Computed values

Compound	System	Method	Remark	Solute binding energy at the most stable site relative to a substitutional site in bulk Mo, negative if bound [eV]
Ta at the Σ17 (530)[001] symmetrical tilt grain boundary in body-centred cubic Mo	areal solute density 1/0.87 nm⁻²	RPBE	the same calculation in r2SCAN missed its lab check	-0.08